N on O's site in amorphous In-Ga-Zn oxide (In:Ga:Zn = 1:1:2), at an O site originally bonded to Zn at 1.98 Å, In at 2.11 Å, Zn at 2.13 Å, In at 2.21 Å
functional: HISS
remark: a learned potential made the glass; not checked against measurements, and a related check on crystals missed; a single hole may be bound too weakly; one site in one model
E_c − ε(1+/0): 1.39 eV
E_c − ε(0/1-): 1.24 eV
ε(1+/0) − E_v: 1.94 eV
ε(0/1-) − E_v: 2.08 eV

bare (-111) surface of monoclinic HfO2, surface Hf atom (bonded to 6 O, and to C of the adsorbate; 0.9 Å below the adsorbate-free surface's top heavy atom) beside intact adsorbed AlMe2Cl, coverage 0.76 per nm²
functional: HSE06 ΔSCF on r2SCAN+rVV10 geometries
remark: its lab check passed, but had no case like this; less sure for a transition metal in a compound
Hf 4f7/2 core-level shift with respect to the substrate line: 0.23 eV

H2 adsorbed on W(110)
functional: RPBE//rev-vdW-DF2
remark: the same calculation in rev-vdW-DF2 missed its lab check
adsorbate binding energy (negative = attractive): -0.25 eV

gas-phase electron–WHF2 collision process yielding the WHF⁺ fragment ion, a neutral F atom and 2 free electrons
functional: CCSD(T)//ωB97X-D3(BJ)
remark: not checked against measurements; a ground state's spin is unsure
thermochemical reaction threshold ΔE(0 K): 14.14 eV